DFT results

| formula | symmetry | case | theory | remark | result |
|---|---|---|---|---|---|
| diamond cubic elemental silicon | Fd-3m, No. 227 | C-Na pair (C_Si–Na_i), spin state with total moment 1 μB for defect charge 0 and 0 μB for defect charge -1 | r²SCAN | one charge is never the lowest (negative U); the pair isn't bound at some charges; this method missed its lab check | E(-1/0) - E_VBM 0.52 eV; E_CBM - E(-1/0) 0.25 eV |
| zinc blende ZnS | F-43m, No. 216 | vacant Zn site, spin state with total moment 1 μB for defect charge -1 and 0 μB for defect charge -2 | DD-r2SCAN | one charge is never the lowest (negative U) | E(-2/-1) - E_VBM 1.11 eV; E_CBM - E(-2/-1) 2.83 eV |
| substrate-free 1L 2H-WS2 with one Ta adatom | - | - | r2SCAN+rVV10 | the same atoms are lower as another defect; such values missed their lab check | E(0/+1) - E_VBM 0.90 eV; E_CBM - E(0/+1) 1.07 eV; Fermi-level position of the +1/0 charge-state transition, with the vacuum level as zero -5.05 eV; E(-1/0) - E_VBM 1.91 eV; E_CBM - E(-1/0) 0.06 eV; Fermi-level position of the 0/-1 charge-state transition, with the vacuum level as zero -4.04 eV |
| zinc blende Si0.5Ge0.5 | - | substitutional Ag impurity at the Si site, ordered-alloy cell, N↑ − N↓ equivalent to 2 μB with defect charge -1 and 1 μB with defect charge -2 | HISS | the spin is unsure; this method missed its lab check | E(-2/-1) - E_VBM 1.07 eV; E_CBM - E(-2/-1) 0.28 eV |
| ordered In0.5Al0.5P | P-4m2, No. 115 | Ag interstitial | HSE | a lower state may be missing; less sure for a partly filled d or f shell; a charge may not be stable; this method missed its lab check | E(-1/+1) - E_VBM 2.17 eV; E_CBM - E(-1/+1) 0.10 eV |
| GaAlSb2 | P-4m2 | As on Al's site, an ordered alloy | DD-RSH-CAM | spin-orbit coupling matters here, and is left out | E(0/+1) - E_VBM 0.60 eV; E_CBM - E(0/+1) 0.56 eV |
| ordered AlSb0.75As0.25 | P-43m, No. 215 | Li interstitial, ordered alloy | DD-RSH-CAM + a hydrogenic model with r2SCAN's band mass | a lower state may be missing; spin-orbit coupling matters here, and is left out; this method missed its lab check | E(0/+1) - E_VBM 1.45 eV; E_CBM - E(0/+1) 0.02 eV |
| zirconium oxide | Pca2_1, No. 29 | substitutional Nb impurity at the Zr site | r2SCAN with HSE06 band edges | less sure for a partly filled d or f shell; a charge may not be stable; an unsure finite-size correction; the carriers may be the host's own; the host's gap may be too narrow; this method missed its lab check | E(-5/-4) - E_VBM 5.29 eV; E_CBM - E(-5/-4) 0.21 eV |